Compound	System	Functional	Result
α-Al2O3	N_O defect, charge +2, spin 1/2, about C1 symmetry, nucleus: Al with 6 O at 1.84 to 2.04 Å, 2.88 Å from the atom with the most spin	DD-PBE0 on HSE06 geometries	aluminum-27 nuclear quadrupole coupling eQV_zz/h 6.36 MHz; net spin within the atom's Voronoi cell 0.008 electrons
2H-AlN	H_i-C_N, charge +1, spin 1/2, about Cs symmetry, nucleus: Al with 3 N at 1.87 to 1.88 Å and 1 C at 2.00 Å, 2.0 Å from the atom with the most spin	DFT-HSE06	aluminum-27 nuclear quadrupole coupling eQV_zz/h 7.58 MHz; EFG asymmetry parameter η 0.30; net spin within the atom's Voronoi cell -0.003 electrons; PAW-sphere s spin population of the atom -0.002 electrons; spin-up minus spin-down p occupation in the atom's PAW sphere -0.005 electrons; d contribution to the site's PAW-sphere spin magnetisation 0.002 electrons